Computed values

Task: estimate the r2SCAN+rVV10 result for a shorted Mo(110)/w-Al₀.₆₇Sc₀.₃₃N(0001)/Al(111) stack, listed bottom/film/top (8 cation planes thick, ordered alloy with zigzag chains of the rarer cation, bcc Mo and fcc Al strained to fit the film, abrupt single-domain model, polarized away from the top interface, at the interface that the polarization points toward) (remark: not checked against measurements; an electrode reconstructed).
Answer: density of atomic contacts across the interface between film-side N and electrode-side Mo 1.2 per nm², shortest distance from a film nitrogen atom to an electrode molybdenum atom 2.67 angstrom, average N–Mo contact length (N in the film, Mo in the electrode) 2.67 angstrom, density of atomic contacts across the interface between film-side Al and electrode-side Mo 19.3 per nm², shortest distance from a film aluminum atom to an electrode molybdenum atom 2.75 angstrom and average Al–Mo contact length (Al in the film, Mo in the electrode) 3.00 angstrom